* PtSnSe (Pca21), interstitial H: r2SCAN with HSE06 band edges E(1+/0) - E$_{VBM}$ 0.64 eV, E$_{CBM}$ - E(1+/0) 0.00 eV
* Sr$_{2}$Bi$_{2}$O$_{5}$(100) surface (P2$_{1}$/m), O termination above Bi: DFT (r2SCAN) outward displacement of the outermost O atoms relative to the slab centre -0.16 Å
* zinc oxide, nitrogen dopant on an oxygen site adjacent to a magnesium dopant on a zinc site: PBE0 E(0/1−) - E$_{VBM}$ 1.94 eV
* CaGe$_{2}$O$_{5}$(100) surface (P$\bar{1}$), O termination above Ca: DFT (r2SCAN) computed surface gap 2.81 eV
* burpalite (Na$_{2}$CaZrSi$_{2}$O$_{7}$F$_{2}$), sodium vacancy, crystallographic site 4e, x/a = 0.11, y/b = 0.07, z/c = 0.12: r2SCAN with HSE06 band edges (remark: further charges may be stable) zero-phonon line for electron capture in charge state 0 4.72 eV, E$_{rel}$ (e⁻ capture at q = 0) 1.51 eV, average phonon energy for electron capture in charge state 0 79 meV, HR factor S, lower limit (e⁻ capture, charge state 0) 19.2, classical electron capture barrier ΔE$_{b}$ (initial charge 0) 1.71 eV, E$_{em}$ (radiative e⁻ capture, initial charge 0) 3.21 eV
* GaSb0.756P0.244 (F-43m), random alloy: hybrid DFT (HSE06) computed band gap 1.03 eV
* C$_{2}$H$_{7}$GdO$_{8}$S(001) surface (P$\bar{1}$), H termination above H, from the bulk band edges: r2SCAN+rVV10 conduction band minimum below the vacuum level 2.26 eV
* B2 MnZn(100) surface, Mn termination above Zn and, on the other side, Zn termination above Mn: DFT (r2SCAN) averaged surface energy E$_{surf}$ 1.66 J m-2, tensile surface stress averaged over both faces and all in-plane directions 2.1 N/m
* Mg$_{3}$Mn$_{2}$Al$_{18}$(111) surface (Fd$\bar{3}$m), 3 Al termination above Mg$_{3}$Mn: DFT (r2SCAN) vacuum work function 4.13 eV
* CaMg$_{2}$As$_{2}$ (P$\bar{3}$m1), neutral calcium vacancy, Ca-rich growth conditions: DFT (r2SCAN) E$_{f}$ (unrelaxed) 5.36 eV, change in total magnetic moment 0.0 μB
* wurtzite beryllium oxide (P6$_{3}$mc), gold hopping between interstitial positions, q=-1: hybrid DFT (HSE06) (remark: In r2SCAN a form with the displaced host atom further from the guest, or the host further rearranged, lies up to 0.3 eV below the lowest compact form) migration energy for two-dimensional diffusion in the (0 0 1) plane 1.28 eV
* RuB2 (Pmmn), (001) surface, ending in Ru over 2 B: DFT (r2SCAN) surface energy γ 2.90 J m-2
* Ag$_{2}$CdSnSeS$_{3}$(11$\bar{2}$) surface (Cm), Se termination above Sn, from the bulk band edges: r2SCAN+rVV10 E$_{vac}$ − E$_{VBM}$ 5.61 eV
* GdAl0.125Ga0.875O3 (Pnma), random alloy: DFT (r2SCAN) average first-neighbour Al–O interatomic distance 1.93 Å, average first-neighbour Ga–O interatomic distance 1.99 Å
* La$_{4}$Au$_{3}$Ge(001) surface (Pmm2), La termination above Au and Ge: DFT (r2SCAN) vacuum work function 2.48 eV
* barium oxalate(012) surface (P$\bar{1}$), 2 O termination above O, from the bulk band edges: DFT (r2SCAN) E$_{vac}$ − E$_{VBM}$ 6.53 eV
* Ba$_{6}$Ga$_{5}$N(10$\bar{1}$1) surface (R$\bar{3}$c), a half layer of N termination above Ga: DFT (r2SCAN) outward displacement of the outermost N atoms relative to the slab centre -0.14 Å
* Ca$_{3}$MgO$_{4}$ (Cmmm), lithium dopant on a magnesium site, in the growth regime where the defect forms most readily: r2SCAN with HSE06 band edges (remark: further charges may be stable) formation energy ΔE$_{f}$ with the Fermi level at the center of the bandgap -0.94 eV
* BiInSe3 (R3m), Sn on In's site: r2SCAN+rVV10 with HSE06 band edges E(1+/0) - E$_{VBM}$ 0.77 eV, E$_{CBM}$ - E(1+/0) 0.45 eV, E(0/1−) - E$_{VBM}$ 0.81 eV, E$_{CBM}$ - E(0/1−) 0.41 eV
* AlMnS7Y3 (P6_3, #173), (10-10) slab, terminated by half a plane of Mn over S: DFT (r2SCAN) surface energy γ 0.68 J m-2
* tetraindium triselenide(100) surface (Pnnm), In termination above In and InSe: r2SCAN+rVV10 direction-averaged surface stress (tensile positive) -0.2 N/m
* Sc2(SeO3)(SeO4)(TeO3) (P21/c), (001) surface, ending in O over O, Se and Te: DFT (r2SCAN) occupied surface-state level above the bulk VBM 0.20 eV, direction-averaged surface stress (tensile positive) 0.4 N/m
* cubic diamond (carbon), carbon interstitial adjacent to a substitutional aluminum atom: hybrid DFT (HSE06) (remark: Al_C–C_i(+2) has rearranged away from the named sites) E(2+/0) - E$_{VBM}$ 1.19 eV, E$_{CBM}$ - E(2+/0) 4.12 eV
* GaSe2 (P1), P on Se's site, site 1a at 0.5 0.89 0.24: r2SCAN+rVV10 with HSE06 band edges E(0/1−) - E$_{VBM}$ 0.14 eV, E$_{CBM}$ - E(0/1−) 1.46 eV